DFT results

Within optB86b-vdW, orthorhombic Li4Bi2Te [Fmmm, #69] is found to have a net spin moment of 0.00 μB per atom.